α-cristobalite SiO2 (101) with silanol number αOH = 4.9 nm⁻² (single silanols), C atom (in C2F3O2; bonded to 2 O and C) of the adsorbed product of the step OH* + CF3COOH → O2CCF3* + H2O, adsorption density 0.61 nm⁻²
functional: r2SCAN on r2SCAN+rVV10 geometries
remark: the product may have lower forms
initial-state Bader charge of C (no core hole): 1.76 e

pristine am-InGaZnO4 surface, surface Zn atom (bonded to 4 O; 1.4 Å below the adsorbate-free surface's top heavy atom) beside reacted SiH2I2 (split into H2ISi (on O) and I (on Zn)), adsorption density 0.86 nm⁻²
functional: r2SCAN on r2SCAN+rVV10 geometries
remark: one small patch, and a learned potential made the glass; other products may be lower
initial-state Bader charge of Zn (no core hole): 1.30 e
Bader atomic charge q(Zn) in the core-hole final state, hole charge counted: 1.89 e